Computed values

Crystal & Space group & System & Functional & Remark & Result \\
\hline
niobium carbide & Fm$\bar{3}$m & Co substituting for Nb & r2SCAN & - & Bader charge of Co 0.84 e; magnetic moment of Co 1.88 μB; relaxation volume -2.4 Å³; shortest Co-C distance 2.14 Å \\
single Co atom on suspended single-layer 1H-MoTe$_{2}$ with one V_Te in the top face & - & adsorption minimum, atom coming from beneath the sheet & r²SCAN+rVV10 & - & Bader charge of Co 0.39 e; Hirshfeld moment of Co 1.89 μB; net spin moment 3 μB; shortest Co-Te distance 2.56 Å \\
tantalum & P4$_{2}$/mnm & Co hopping between interstitial positions & r2SCAN & - & Bader charge of Co (in the lowest state) -1.48 e; magnetic moment of Co (in the lowest state) 0.0 μB; relaxation volume (in the lowest state) 11.9 Å³; shortest Co-Ta distance (in the lowest state) 2.20 Å \\
bare (111)-oriented rhodium surface & - & Co atom (in C6H5CoO; bonded to 6 C, and to 2 Rh of the surface) of the adsorbed product of the step CoCp(CO)2 → Co(C5H5)(CO)* + CO*, at a coverage of 1.01/nm² & r²SCAN on r²SCAN+rVV10 geometries & the product may have lower forms & Bader charge of Co (ground state) 0.55 e; Bader charge of Co (with the core hole, counting its charge) 0.39 e; adsorbate's gain of Bader electrons with the core hole (which overstates the charge transfer) 1.07 \\
clean Si-Co-Si trilayer-terminated CoSi$_{2}$(111) & - & surface Co atom (bonded to 7 Si, and to Ti of the adsorbate; 0.6 Å below the adsorbate-free surface's top heavy atom) beside intact adsorbed Ti(NMe2)4, at a coverage of 0.91/nm² & r²SCAN on r²SCAN+rVV10 geometries & - & Bader charge of Co (ground state) -1.17 e; Bader charge of Co (with the core hole, counting its charge) -0.87 e \\
RuAl & Pm-3m & Co migration by the vacancy mechanism, on Ru's site, paired with a vacancy of Ru & r2SCAN & - & Bader charge of Co (at the transition state) -1.11 e; magnetic moment of Co (at the transition state) 0.94 μB; relaxation volume (at the transition state) -0.6 Å³; shortest Co-Al distance (at the transition state) 2.55 Å; shortest Co-Ru distance (at the transition state) 2.87 Å \\
bare (0001)-oriented cobalt surface & - & surface Co atom (bonded to 9 Co, and to Cl of the adsorbate; 0.1 Å above the adsorbate-free surface's top heavy atom) beside intact adsorbed SiMe3Cl, at a coverage of 1.19/nm² & r²SCAN on r²SCAN+rVV10 geometries & at best metastable, as a reacted form is lower & Bader charge of Co (ground state) 0.08 e; Bader charge of Co (with the core hole, counting its charge) -0.02 e; local spin moment of Co (ground state) 1.83 μB; local spin moment of Co (with the core hole) 0.53 μB \\
bare (110)-oriented molybdenum surface & - & Co atom (bonded to 7 C, and to 3 Mo of the surface) of intact adsorbed CoCp(CO)2, at a coverage of 0.89/nm² & r²SCAN on r²SCAN+rVV10 geometries & - & Bader charge of Co (ground state) 0.44 e; Bader charge of Co (with the core hole, counting its charge) 0.34 e; adsorbate's gain of Bader electrons with the core hole (which overstates the charge transfer) 0.99 \\